Computed values

compound	symmetry	functional	remark	enthalpy of formation [eV/atom]	measured
nevskite (bismuth monoselenide)	-	rVV10	doubtful: it includes the strain energy of another functional's geometry	-0.30	formation enthalpy = -48.1 kJ/mol (298.15 K, direct synthesis calorimetry)
KNa2SbCl6	P4/m	PET-MAD-S 1.6 (machine-learned potential)	-	-1.54	-